First-principles data

Within r²SCAN, the (110) surface of AcPtAl in P213 is found to have an adsorption energy of H by r2SCAN of -0.704 eV, an adsorption energy of CO by r2SCAN of -1.55 eV and an adsorption energy of H less that of CO by r2SCAN of 0.84 eV.
a (001)-oriented CoSrLi2O4 surface in I-42m was studied in r²SCAN, where its adsorption energy of H by r2SCAN equals -1.14 eV, its adsorption energy of S by r2SCAN equals 0.18 eV and its adsorption energy of H less that of S by r2SCAN equals -1.32 eV.
Within r²SCAN, a (10-10)-oriented Zn3Zr surface in P6_3/mmc (slab: large) is found to have an adsorption energy of H by r2SCAN of -0.40 eV.
Within r²SCAN, a (100)-oriented GaRu3Co surface in Cm is found to have an adsorption energy of H by r2SCAN of -0.44 eV, an adsorption energy of N by r2SCAN of -0.84 eV and an adsorption energy of H less that of N by r2SCAN of 0.399 eV.
a (131)-oriented Co5Ti surface in Cmmm was studied in r²SCAN, where its adsorption energy of H by r2SCAN equals -0.75 eV, its adsorption energy of N by r2SCAN equals -1.38 eV and its adsorption energy of H less that of N by r2SCAN equals 0.62 eV.
The (102) surface of DyPd4P3 in P4/mmm was studied in r²SCAN, where its adsorption energy of H by r2SCAN equals -0.04 eV, its adsorption energy of CH3 by r2SCAN equals 0.56 eV and its adsorption energy of H less that of CH3 by r2SCAN equals -0.60 eV.
MoNb2Ti3 in P2_1/m was studied in r²SCAN, where its adsorption energy of H by r2SCAN equals -1.14 eV.
Within r²SCAN, the (010) surface of Mo9Se11 in Cmcm (slab: large) is found to have an adsorption energy of H by r2SCAN of 0.05 eV, an adsorption energy of S by r2SCAN of 0.05 eV and an adsorption energy of H less that of S by r2SCAN of 0.00 eV.
The (102) surface of Cu2AuAsTe4 in I-42m was studied in r²SCAN, where its adsorption energy of H by r2SCAN equals 0.03 eV, its adsorption energy of Cl by r2SCAN equals -0.13 eV and its adsorption energy of H less that of Cl by r2SCAN equals 0.15 eV.
Within r²SCAN, the (102) surface of TaCoB in Pmmn is found to have an adsorption energy of H by r2SCAN of -1.03 eV.
Within r²SCAN, a (001)-oriented Ta2HfN surface in P4/nmm is found to have an adsorption energy of H by r2SCAN of 0.03 eV, an adsorption energy of N by r2SCAN of 0.65 eV and an adsorption energy of H less that of N by r2SCAN of -0.63 eV.
Within r²SCAN, the (111) surface of TaMn3Ni12 in Im-3m (slab: large) is found to have an adsorption energy of H by r2SCAN of -0.77 eV, an adsorption energy of Cl by r2SCAN of -2.06 eV and an adsorption energy of H less that of Cl by r2SCAN of 1.28 eV.